First-principles data

With r²SCAN+U, we obtain for LiMoF6 (C2/m) a mean atoms-in-molecules (AIM) charge on Li of 0.93 e, a mean atoms-in-molecules (AIM) charge on Mo of 3.02 e and a mean atoms-in-molecules (AIM) charge on F of -0.66 e.
With r2SCAN, we obtain for Ti4C3S (P63/mmc) an imaginary dielectric function ε2 (interband only) at 0.5 eV of 69, an imaginary dielectric function ε2 (interband only) at 0.75 eV of 44, an imaginary dielectric function ε2 (interband only) at 1 eV of 38, an imaginary dielectric function ε2 (interband only) at 1.25 eV of 29, an imaginary dielectric function ε2 (interband only) at 1.5 eV of 24 and an imaginary dielectric function ε2 (interband only) at 2 eV of 14.
Calculations on Hf6CoGe2 (P-62m) with r2SCAN yield a N_5d(EF) of Hf in states/(eV·Hf atom) of 0.94, a N_3d(EF) of Co in states/(eV·Co atom) of 0.93, a N_4s(EF) of Ge in states/(eV·Ge atom) of 0.014 and a N_4p(EF) of Ge in states/(eV·Ge atom) of 0.22.
With r2SCAN, we obtain for Sr2Ag3Ga (Fmmm) an electric field gradient Vzz at Ga of 6.68 ×10²¹ V/m², a Ga-site field-gradient asymmetry parameter of 0.02, a magnitude of the Ga quadrupole coupling constant of 27.6 MHz and a highest NQR transition frequency for Ga of 13.8 MHz.
With r2SCAN, we obtain for NaGdRe4O16·4H2O (P-4n2) an on-site magnetic moment m_Gd of 6.90 μB.
Calculations on Li3PmTb2S6 (C2/m) with r2SCAN yield a mean Bader atomic volume of lithium of 4.0 Å³, a mean Bader atomic volume of promethium of 17.8 Å³, a mean Bader atomic volume of terbium of 15.8 Å³ and a mean Bader atomic volume of sulfur of 31.8 Å³.
With r2SCAN, we obtain for Rh3Ga (I4/mmm) an average volume per atom of 13.7 Å3/atom.
With r²SCAN+rVV10, we obtain for Cs2HgTe2 (I4/mmm) a mean Bader atomic volume of cesium of 43.5 Å³, a mean Bader atomic volume of mercury of 41.9 Å³ and a mean Bader atomic volume of tellurium of 60.5 Å³.
Calculations on Tl4US4 (C2/m) with r²SCAN+rVV10 yield a Tl 6s electron count per atom (filled states) of 1.8, an occupied Tl 6s band centre relative to the VBM of -5.13 eV, a Tl 6p electron count per atom (filled states) of 1.0, a U 6d electron count per atom (filled states) of 2.3, a U 5f electron count per atom (filled states) of 2.9 and an occupied U 5f band centre relative to the VBM of -0.95 eV.
Calculations on W2CoPt (I4/mmm) with r2SCAN yield an ε′(633 nm) of -4.5 and an imaginary relative permittivity (2nk) at 633 nm of 28.
Calculations on MnAl2TeO8 (Cmmm) with r²SCAN+U yield a largest sphere-integrated spin magnetisation of 2.59 μB.
With r2SCAN, we obtain for Y3Zr3CuTe2 (P-62m) an electric field gradient Vzz at Y of -7.75 ×10²¹ V/m², an Y-site field-gradient asymmetry parameter of 0.50, an electric field gradient Vzz at Zr of 4.04 ×10²¹ V/m², a Zr-site field-gradient asymmetry parameter of 0.89, a magnitude of the Zr quadrupole coupling constant of 17.2 MHz and a highest NQR transition frequency for Zr of 4.63 MHz.
With r2SCAN, we obtain for Nb4Pd (C2/m) a N_4d(EF) of Nb in states/(eV·Nb atom) of 0.85 and a N_4d(EF) of Pd in states/(eV·Pd atom) of 0.40.
With r²SCAN+rVV10, we obtain for RbSrNbS4 (P21/m) (remark: elastically unstable) a single-crystal elastic constant C44 of 7.2 GPa, a single-crystal elastic constant C55 of 13.3 GPa, a single-crystal elastic constant C66 of -3.1 GPa, a single-crystal elastic constant C15 of -10.2 GPa, a single-crystal elastic constant C25 of -0.7 GPa and a single-crystal elastic constant C35 of 1.5 GPa.
With r2SCAN, we obtain for La6Pt13Zn4 (Im-3m) a bare conduction-electron plasma energy Ep of 2.62 eV, a lowest volume plasmon energy Ep of 12.49 eV, a solar absorptivity of the opaque material of 45 %, a luminous transmittance of a 10 nm thick film of 29 % and a mean imaginary dielectric constant ε₂ due to interband transitions at wavelengths of 800 to 2500 nm of 40.
Calculations on CaNiCu4 (P-6m2) with r2SCAN yield an average volume per atom of 14.3 Å3/atom.
With r2SCAN, we obtain for BaNi2Ga (R-3m) a spectral extent of optical hyperbolicity of 0.00 eV and a mean imaginary dielectric constant ε₂ due to interband transitions at wavelengths of 800 to 2500 nm of 21.
With r2SCAN, we obtain for AgTcF5 (C2/c) an electron effective mass for density of states calculations of 5.4 m_0, a conduction-band effective DOS at 300 K of 3.1e+20 cm^-3, a CB1–CB2 separation within the CBM spin channel of 0.33 eV, a hole mass of 5.9 m_0, a mdh* of 8.7 m_0 and an effective density of states in the valence band at 300 K of 6.4e+20 cm^-3.
Calculations on Sr4SbAt5 (C2/m) with r²SCAN+rVV10 yield a NN Sr–Sb separation of 3.24 Å and a NN Sr–At separation of 3.37 Å.
Calculations on Mg2ZnInGa (P2_1/m) with r2SCAN yield an ε′(633 nm) of -21 and an imaginary relative permittivity (2nk) at 633 nm of 31.
With r2SCAN, we obtain for Zr3CP (Cmcm) an optical absorption per unit volume of a small spherical particle in water between 400 and 700 nm of 16 μm²/μm³ and an optical absorption per unit volume of a small spherical particle in water between 700 and 1350 nm of 5.1 μm²/μm³.
Calculations on Sc5Te3 (P63/mcm) with r2SCAN yield a mean atoms-in-molecules (AIM) charge on Sc of 1.17 e and a mean atoms-in-molecules (AIM) charge on Te of -1.94 e.
With r2SCAN, we obtain for Tb3Ni7B2 (P6_3/mmc) an average volume per atom of 13.1 Å3/atom.
Calculations on ScHfZr (I4mm) with r2SCAN yield an E_form of 0.09 eV atom⁻¹.
Calculations on Zr5CoPt2 (Pbam) with r2SCAN yield a bare conduction-electron plasma energy Ep of 2.64 eV, an unscreened plasma energy (minimum over polarisation directions) of 2.03 eV, a lowest volume plasmon energy Ep of 14.88 eV, a −Re(ε)/Im(ε) at a wavelength of 633 nm of 0.07, a solar absorptivity of the opaque material of 39 % and a luminous transmittance of a 10 nm thick film of 23 %.
With r²SCAN+U, we obtain for NiAu2GaO6 (C2/c) a mean Bader atomic volume of nickel of 8.0 Å³, a mean Bader atomic volume of gold of 15.8 Å³, a mean Bader atomic volume of gallium of 8.0 Å³ and a mean Bader atomic volume of oxygen of 10.8 Å³.
With r2SCAN, we obtain for La2ScZn (Imm2) a La 5d electron count per atom (filled states) of 2.6, an occupied La 5d band centre relative to EF of -1.13 eV, a La 4f electron count per atom (filled states) of 0.1, an occupied La 4f band centre relative to EF of -0.68 eV, a Sc 3d electron count per atom (filled states) of 1.7 and an occupied Sc 3d band centre relative to EF of -0.86 eV.
With r²SCAN+rVV10 shifted to the HSE06 gap, we obtain for RbCu2RhCl8 (P-3) a refractive index extrapolated to infinite wavelength of 2.30, a high-frequency dielectric constant ε∞ of 5.31, a real refractive index (589 nm) of 2.07, a birefringence Δn at long wavelengths of 0.093, a birefringence at 589 nm of 0.260 and a direct absorption edge (α = 1 μm⁻¹) of 1.86 eV.
With r2SCAN, we obtain for Hf3MnB7 (Cmcm) a N_5d(EF) of Hf in states/(eV·Hf atom) of 0.31, a N_3d(EF) of Mn in states/(eV·Mn atom) of 0.73 and a N_2p(EF) of B in states/(eV·B atom) of 0.068.
With r2SCAN, we obtain for Pt4GaSn (P4/mmm) a reflectivity at 450 nm of 55 %, a reflectivity at 550 nm of 57 %, a reflectivity at 633 nm of 57 % and a reflectivity at 650 nm of 58 %.
Calculations on Zr3Ge (I-4) with r2SCAN yield a NN Zr–Ge separation of 2.78 Å.
Calculations on La6PtP2Se3 (C2/m) with r²SCAN+rVV10 yield a shear modulus μ of 34.6 GPa, a Young's modulus of elasticity of 89.5 GPa, a Poisson's ratio σ of 0.29, a calculated density of 6.57 g/cm³, a hydrostatic bulk modulus of 72.3 GPa and a universal elastic anisotropy (AU) of 0.58.